DFT results

## monoclinic La4GePTe2 (P2/m, no. 10), neutral Te-on-Ge antisite defect (Te(Ge)), 32-atom cell
r2SCAN results
density of states N(E) averaged over approximately EF ± 0.4 eV: 0.383 states/eV per atom

## Rh6CoPt2 (C2/m), (100) surface, 21.6 Å film
r²SCAN+rVV10 results
workfunction: 4.8 eV